Simulation summary

CuAl2 (space group I4/mcm), randomly placed Al atoms on Cu sites, 2.9 per 100 lattice sites, or 9% of the Cu sites by PBEsol -> smallest nearest-neighbour separation between copper atoms 2.40 Å, d_min(Cu–Al) 2.37 Å, smallest nearest-neighbour separation between aluminum atoms 2.53 Å
Cu20Al80 (amorphous), generated by melt quenching by PBEsol (remark: a learned potential made the glass) -> min. Cu–Cu NN distance 2.40 Å, minimum Cu–Al nearest-neighbour separation 2.38 Å, min. Al–Al NN distance 2.58 Å
monoclinic CuAl (space group C2/m, monoclinic), random substitution of copper by aluminum, concentration 12% on the copper sublattice, 6.0 per 100 sites overall by PBEsol -> smallest nearest-neighbour separation between copper atoms 2.49 Å, d_min(Cu–Al) 2.34 Å, smallest nearest-neighbour separation between aluminum atoms 2.50 Å